DFT results

| compound | space group | system | theory | remark | saddle-point energy relative to the initial state [eV] |
|---|---|---|---|---|---|
| hexagonal Ru | P63/mmc, #194 | Pd solute–vacancy exchange jump into a neighboring Ru site, hop length 2.64 Å, hop vector (0.33, 0.67, 0.5) in units of the lattice vectors a, b, c | RPBE | not checked against measurements | 1.76 |